crystal & symmetry & system & theory & remark & result \\
\hline
S$_5$Se$_3$Sn$_2$WZr & P1, No. 1 & - & DFT (PBEsol) & doubtful: the cell and its end members may not have kept one structure & mixing energy relative to ZrWSn$_2$S$_8$ and ZrWSn$_2$Se$_8$ in the C2/m structure -10.39 meV atom⁻¹ \\
monoclinic SrCaY2Au4Zn4 & C2/m & biaxially strained by +2.4% in the (001) plane & SOGGA & doubtful: the average over energy may be far from the value at the Fermi level itself, and can even change the other way & average DOS within approximately ±0.4 eV of the Fermi level 0.621 states/eV per atom \\